Simulation summary

formula; symmetry; functional; energy of mixing from NbIr3 and NbCo3 in the Pm-3m structure [meV/atom]
Nb2CoIr5; I4/mmm; RPA@r2SCAN; -8.537
Nb2Co5Ir; I4/mmm; RPA@r2SCAN; 3.172